According to r2SCAN meta-GGA, Mo$_{12}$NiSi$_{3}$ (Pmmm, No. 47) has a V$_{zz}$ at the Ni nucleus of -1.17 ×10²¹ V/m², a Ni quadrupolar asymmetry parameter η$_{Q}$ of 0.17, a Ni quadrupolar coupling constant C$_{Q}$ (absolute value) of 4.59 MHz and a highest NQR transition frequency for Ni of 2.31 MHz.

At the r²SCAN + SOC level, Nb2O3 (R-3) shows a valence-band spin-splitting energy of 0.00 meV, a spin-splitting parameter α of the valence band of 0.00 eV Å, an energy separation of the spin-split conduction bands of 0.00 meV and a linear spin-splitting coefficient of the conduction band of 0.00 eV Å.